DFT results

We ran LAK on r2SCAN geometries on an In atom (bonded to 5 O; to 6 O without the defect; 2.29 Å from the defect) at an O vacancy (charge +2; the missing O was bonded to 3 In; nearest metals In at 1.9 Å, In at 2.3 Å, In at 2.3 Å, Ga at 3.0 Å and Ga at 3.5 Å) in amorphous InGaZnO4 (cooled at 3 K/ps) (remark: such values missed their lab check, which had only other elements; a learned potential made the glass) and found that its C_Q (e²qQ/h) of ¹¹⁵In is 202 MHz.
We ran LAK on r2SCAN geometries on an In atom (neighbours O at 2.05, 2.13, 2.17 and 2.20 Å; H at 1.82 Å; nearest metal In at 3.24 Å; 1.82 Å from the defect) at interstitial H (charge -1; as H on metal; nearest metals In at 1.8 Å, In at 2.0 Å, In at 2.5 Å, In at 3.3 Å and In at 3.7 Å) in amorphous In2O3 (remark: such values missed their lab check, which had only other elements; a learned potential made the glass; usually not the lowest form at this charge; the sign means little, as η is near 1) and found that its C_Q (e²qQ/h) of ¹¹⁵In is -136 MHz and its quadrupole asymmetry parameter η is 0.88.
When an In atom (bonded to 6 O; 3.44 Å from the defect) at an O vacancy holding one H (charge +1; as H on metal; the missing O was bonded to 2 In and 2 Ga; nearest metals In at 2.2 Å, Ga at 2.4 Å, Ga at 2.4 Å, In at 2.8 Å and Ga at 3.4 Å) in amorphous In-Ga oxide (In:Ga = 1:1) is calculated with r²SCAN (remark: such values missed their lab check, which had only other elements; a learned potential made the glass), the C_Q (e²qQ/h) of ¹¹⁵In is 182 MHz and the quadrupole asymmetry parameter η is 0.61.
We ran HSE06 on r2SCAN geometries on an In atom (bonded to 5 O; 2.47 Å from the defect) at interstitial H (charge +1; as a hydroxyl; nearest metals In at 2.5 Å, Zn at 2.5 Å, Zn at 2.5 Å, Zn at 2.7 Å and In at 2.8 Å) in amorphous 1:1:4 indium-gallium-zinc oxide (remark: such values missed their lab check, which had only other elements; a learned potential made the glass; includes a lasting rearrangement of the glass) and found that its C_Q (e²qQ/h) of ¹¹⁵In is 226 MHz.
When an In atom (neighbours O at 2.15, 2.15, 2.22, 2.33 and 2.44 Å; H at 1.91 Å; nearest metal Zn at 3.16 Å; 1.91 Å from the defect) at interstitial H (charge -1; as H on metal; nearest metals In at 1.9 Å, In at 2.1 Å, In at 3.6 Å, In at 3.7 Å and In at 3.8 Å) in a-InZnO (In:Zn = 2:1) is calculated with LAK on r2SCAN geometries (remark: such values missed their lab check, which had only other elements; a learned potential made the glass; usually not the lowest form at this charge), the C_Q (e²qQ/h) of ¹¹⁵In is 244 MHz and the quadrupole asymmetry parameter η is 0.41.
When an In atom (bonded to 7 O; to 6 O without the defect; 3.98 Å from the defect) at an O vacancy (charge 0; the missing O was bonded to 2 In and 1 Ga; nearest metals In at 1.5 Å, In at 1.8 Å, Ga at 1.9 Å, Ga at 3.5 Å and In at 3.6 Å) in a-InGaO (In:Ga = 2:1) is calculated with HSE06 on r2SCAN geometries (remark: such values missed their lab check, which had only other elements; a learned potential made the glass), the C_Q (e²qQ/h) of ¹¹⁵In is -263 MHz.
When an In atom (bonded to 6 O at 2.18 to 2.35 Å) in amorphous In-Ga-Zn oxide (In:Ga:Zn = 3:1:2) (defect-free, quenched sample 6) is calculated with LAK on r2SCAN geometries (remark: such values missed their lab check, which had only other elements; a learned potential made the glass), the C_Q (e²qQ/h) of ¹¹⁵In is 183 MHz.
We ran LAK on r2SCAN geometries on an In atom (bonded to 5 O and 1 H; to 6 O without the defect; 2.24 Å from the defect) at an O vacancy holding two H (charge +2; as one H on metal and a hydroxyl; the missing O was bonded to 2 In and 2 Zn; nearest metals Zn at 1.9 Å, In at 2.2 Å, In at 2.2 Å, Zn at 2.6 Å and Zn at 3.5 Å) in amorphous 2:1:1 indium-gallium-zinc oxide (remark: such values missed their lab check, which had only other elements; a learned potential made the glass; the sign means little, as η is near 1) and found that its C_Q (e²qQ/h) of ¹¹⁵In is 138 MHz.
When an In atom (bonded to 5 O; to 6 O without the defect; 2.97 Å from the defect) at an O vacancy holding two H (charge +2; as one H on metal and a hydroxyl; the missing O was bonded to 3 In; nearest metals In at 1.8 Å, In at 2.2 Å, In at 2.3 Å, In at 3.7 Å and In at 3.7 Å) in a-InGaO (In:Ga = 3:1) is calculated with LAK on r2SCAN geometries (remark: such values missed their lab check, which had only other elements; a learned potential made the glass), the C_Q (e²qQ/h) of ¹¹⁵In is 231 MHz.
We ran LAK on r2SCAN geometries on an In atom (bonded to 6 O; 2.73 Å from the defect) at interstitial H (charge -1; as a hydroxyl; nearest metals Zn at 2.4 Å, In at 2.6 Å, In at 2.7 Å, In at 2.7 Å and In at 2.8 Å) in amorphous In-Ga-Zn oxide (In:Ga:Zn = 5:1:3) (remark: such values missed their lab check, which had only other elements; a learned potential made the glass; it may ionize in a larger cell; metals trap two of the electrons, and in HSE06 such forms are almost never as stable as charge +1; the sign means little, as η is near 1) and found that its C_Q (e²qQ/h) of ¹¹⁵In is -174 MHz.
When an In atom (with a share of the trapped electrons; neighbours O at 2.08, 2.20, 2.21 and 2.28 Å; nearest metal Zn at 2.98 Å; 2.12 Å from the defect) at an O vacancy (charge 0; the missing O was bonded to 4 In; nearest metals In at 2.0 Å, In at 2.1 Å, In at 2.3 Å, In at 2.4 Å and In at 3.5 Å) in a-InZnO (In:Zn = 5:1) is calculated with HSE06 on r2SCAN geometries (remark: such values missed their lab check, which had only other elements; a learned potential made the glass; it may ionize in a larger cell), the C_Q (e²qQ/h) of ¹¹⁵In is -159 MHz and the quadrupole asymmetry parameter η is 0.57.
We ran r²SCAN on an In atom (bonded to 5 O at 2.08 to 2.16 Å) in amorphous 1:1:2 indium-gallium-zinc oxide (quenched structure 3, no defects) (remark: such values missed their lab check, which had only other elements; a learned potential made the glass) and found that its C_Q (e²qQ/h) of ¹¹⁵In is 108 MHz and its quadrupole asymmetry parameter η is 0.71.